| Formula | Space group | Case | Theory | 4-phonon to total scattering rate ratio τ_4ph⁻¹/τ_tot⁻¹ for heat-carrying modes (phonon BTE, r2SCAN+U, 150 K) [%] | Thermal-conductivity-weighted median phonon mean free path Λ50 at 150 K (Boltzmann transport, r2SCAN with Hubbard U) [nm] |
|---|---|---|---|---|---|
| Ag2AsBiNi2O12V2 | I4_1/acd | temperature: 150 | r2SCAN+U | 11.0 | 8.0 |